{"formula": "Sc6Al2CN", "sg": "Fm-3m", "case": "+1.2% uniaxial strain along [111]", "xc": "WC", "DOS near EF (about ±0.2 eV) [states/eV per atom]": 0.341}
{"formula": "AgNi5", "sg": "Pmmm", "xc": "DFT (PBEsol)", "DOS near EF (about ±0.2 eV) [states/eV per atom]": 1.581, "near-EF spin polarization [%]": -77.53, "modulus of rigidity (Hill average) [GPa]": 77.75, "aggregate Young's modulus Y (VRH) [GPa]": 205.8, "largest atomic spin magnetic moment [μB]": 0.675, "ν (Hill average)": 0.324}
{"formula": "La2BiO2", "sg": "I4/mmm", "xc": "revTPSS", "DOS near EF (about ±0.2 eV) [states/eV per atom]": 0.157}
{"formula": "SrTi2C2", "sg": "I4/mmm", "case": "cell parameters taken from SrMn2C2", "xc": "DFT (PBEsol)", "remark": "doubtful: it relaxed to a cell whose proportions differ from the given one's by over 8%", "DOS near EF (about ±0.2 eV) [states/eV per atom]": 0.472}
{"formula": "TaAgCo2", "sg": "P4/mmm", "xc": "hybrid DFT (HSE06)", "remark": "doubtful: the average over energy may be far from the value at the Fermi level itself, and can even change the other way", "DOS near EF (about ±0.2 eV) [states/eV per atom]": 0.113}
{"formula": "B2 AuMg", "xc": "AM05", "DOS near EF (about ±0.2 eV) [states/eV per atom]": 0.284, "mean Fermi velocity ⟨vF⟩ [10⁵ m/s]": 13.37}
{"formula": "Sr6AsN", "sg": "C2/m", "case": "-1% [100] uniaxial strain", "xc": "DFT (r2SCAN)", "DOS near EF (about ±0.2 eV) [states/eV per atom]": 0.756, "total energy per atom referenced to zero strain [meV per atom]": 0.502, "axial stress under uniaxial loading (tensile positive) [GPa]": -0.323}
{"formula": "Ti6InBi", "sg": "P-6m2", "xc": "DFT (r2SCAN)", "DOS near EF (about ±0.2 eV) [states/eV per atom]": 1.124}
{"formula": "NbW3RuC5", "sg": "P3m1", "xc": "DFT (r2SCAN)", "DOS near EF (about ±0.2 eV) [states/eV per atom]": 0.244}
{"formula": "PdNi2Ge4", "sg": "R-3m", "xc": "DFT (PBEsol)", "DOS near EF (about ±0.2 eV) [states/eV per atom]": 0.341}
{"formula": "ScHf2Cu3", "sg": "P4/mmm", "xc": "hybrid DFT (HSE06)", "DOS near EF (about ±0.2 eV) [states/eV per atom]": 0.815, "modulus of rigidity (Hill average) [GPa]": 44.55, "aggregate Young's modulus Y (VRH) [GPa]": 118.0, "C11 [GPa]": 154.0, "C12 [GPa]": 89.55, "C13 [GPa]": 88.68}
{"formula": "CaSrAgGa", "sg": "F-43m", "xc": "MS0", "DOS near EF (about ±0.2 eV) [states/eV per atom]": 0.697, "mean Fermi velocity ⟨vF⟩ [10⁵ m/s]": 5.845}
{"formula": "Au2ScBO4", "sg": "I-4", "case": "on the lattice of Ag2ScBO4", "xc": "DFT (PBEsol)", "DOS near EF (about ±0.2 eV) [states/eV per atom]": 0.247}
{"formula": "KSmSe2", "sg": "R-3m", "xc": "PBEsol+U", "DOS near EF (about ±0.2 eV) [states/eV per atom]": 1.214, "mean Fermi velocity ⟨vF⟩ [10⁵ m/s]": 1.375, "near-EF spin polarization [%]": 67.50, "largest atomic spin magnetic moment [μB]": 5.330}
{"formula": "CaTi2Pt2", "sg": "I4/mmm", "xc": "DFT (PBEsol)", "DOS near EF (about ±0.2 eV) [states/eV per atom]": 0.616, "modulus of rigidity (Hill average) [GPa]": 42.71, "aggregate Young's modulus Y (VRH) [GPa]": 115.0, "C11 [GPa]": 191.7, "C12 [GPa]": 82.93, "C13 [GPa]": 99.98}
{"formula": "CaCuO2", "sg": "P4/mmm", "case": "-0.8% biaxial strain in the (110) plane", "xc": "MS-PBEl", "DOS near EF (about ±0.2 eV) [states/eV per atom]": 0.173, "mean Fermi velocity ⟨vF⟩ [10⁵ m/s]": 6.885, "total energy per atom referenced to zero strain [meV per atom]": 1.556, "direction-averaged in-plane stress σip (positive for tension) [GPa]": -2.214}
{"formula": "Cu2Co2PtNi", "sg": "P4/mmm", "case": "under biaxial strain of +1% in the (001) plane, other dimensions fixed", "xc": "DFT (r2SCAN)", "DOS near EF (about ±0.2 eV) [states/eV per atom]": 0.734, "near-EF spin polarization [%]": -52.51, "largest atomic spin magnetic moment [μB]": 2.070, "total energy per atom referenced to zero strain [meV per atom]": 3.406, "direction-averaged in-plane stress σip (positive for tension) [GPa]": 4.269}
{"formula": "VWS3Se", "sg": "P3m1", "xc": "r2SCAN+D3(BJ)+SOC", "DOS near EF (about ±0.2 eV) [states/eV per atom]": 0.120, "largest atomic spin magnetic moment [μB]": 1.006, "maximum absolute local orbital moment [μB]": 0.007}
{"formula": "LiMgCuSn", "sg": "F-43m", "xc": "OFR2", "DOS near EF (about ±0.2 eV) [states/eV per atom]": 0.166, "mean Fermi velocity ⟨vF⟩ [10⁵ m/s]": 8.057}
{"formula": "NbAg5", "sg": "P4/mmm", "xc": "HISS", "DOS near EF (about ±0.2 eV) [states/eV per atom]": 0.468}
{"formula": "ZrV4W", "sg": "F-43m", "xc": "rev-vdW-DF2", "remark": "doubtful: the average over energy may be far from the value at the Fermi level itself, and can even change the other way", "DOS near EF (about ±0.2 eV) [states/eV per atom]": 1.457}
{"formula": "YTaAs", "sg": "I4/mmm", "case": "(001) in-plane biaxial strain of +2.25%", "xc": "DFT (r2SCAN)", "DOS near EF (about ±0.2 eV) [states/eV per atom]": 0.586, "total energy per atom referenced to zero strain [meV per atom]": 16.77, "direction-averaged in-plane stress σip (positive for tension) [GPa]": 5.510}
{"formula": "Sc3IrGa2AlGe2", "sg": "Amm2", "xc": "MS-B86bl", "DOS near EF (about ±0.2 eV) [states/eV per atom]": 0.291}
{"formula": "W6PtAl", "sg": "Pm-3", "xc": "hybrid DFT (HSE06)", "DOS near EF (about ±0.2 eV) [states/eV per atom]": 0.266, "modulus of rigidity (Hill average) [GPa]": 162.1, "aggregate Young's modulus Y (VRH) [GPa]": 412.9, "C11 [GPa]": 620.4, "C12 [GPa]": 146.0, "C44 [GPa]": 125.1}